Compound & Symmetry & System & Functional & Remark & Energy relative to the I4/mmm phase [meV atom⁻¹] \\
\hline
hcp In & - & input structure: Cmcm, No. 63 & GAM & doubtful & -3.51 \\
Rh3Pt & Pm-3m & - & RPA@r²SCAN & - & 17.87 \\
Al2 Pt1 Rh1 & Fm$\bar{3}$m & - & RPA@r²SCAN & - & 33.48 \\
Mo1 Ni3 & Pm$\bar{3}$n & - & r2SCAN & - & 29.17 \\
Ba1 Mg2 P2 & Fddd & - & PBEsol & - & 31.28 \\
L12 PdCu$_{3}$ & - & - & RPA@r²SCAN & - & -9.79 \\